DFT results

- GaAs (gallium(III) arsenide), H–As defect pair ($\mathrm{H_{i}}$–$\mathrm{As_{Ga}}$), charge 0, spin 1/2, about C3v symmetry, nucleus: Ga with 4 As at 2.45 to 2.46 Å, 6.05 Å from the atom with the most spin, mean of 6 alike: hybrid DFT (HSE06) (remark: this charge is never the stable one; the isotropic part lacks core polarization) isotropic hyperfine parameter a(⁶⁹Ga) 35.3 MHz, dipolar hyperfine coupling T(⁶⁹Ga) (A∥ = A$_{iso}$ + 2T) 1.29 MHz
- beta-Ga2O3 (C2/m), Mo on Ga's site, charge +2, spin 1/2, on the Ga site with 6 O at a mean 2.00 Å, about Cs symmetry, nucleus: Ga with 4 O at 1.81 to 1.94 Å, 3.38 Å from the atom with the most spin: hybrid DFT (HSE06) (remark: the isotropic part lacks core polarization) isotropic hyperfine parameter a(⁶⁹Ga) 6.05 MHz, dipolar hyperfine coupling T(⁶⁹Ga) (A∥ = A$_{iso}$ + 2T) 0.43 MHz
- wurtzite GaN (P63mc), Ca on Ga's site next to Ca on Ga's site, charge -1, spin 1/2, about Cs symmetry, nucleus: Ga with 4 N at 1.91 to 1.94 Å, 1.91 Å from the atom with the most spin, mean of 2 alike: DD-PBE0 on HSE06 geometries (remark: the isotropic part lacks core polarization) isotropic hyperfine parameter a(⁶⁹Ga) -94.4 MHz, dipolar hyperfine coupling T(⁶⁹Ga) (A∥ = A$_{iso}$ + 2T) -1.52 MHz
- GaP (gallium(III) phosphide), S–O defect pair ($\mathrm{S_{P}}$–$\mathrm{O_{P}}$), charge +1, spin 1/2, about Cs symmetry, nucleus: Ga with 2 P at 2.37 Å and 1 S at 2.46 Å, with the most spin: hybrid DFT (HSE06) (remark: this charge is never the stable one; the isotropic part lacks core polarization) isotropic hyperfine parameter a(⁶⁹Ga) 2661 MHz, dipolar hyperfine coupling T(⁶⁹Ga) (A∥ = A$_{iso}$ + 2T) 78.7 MHz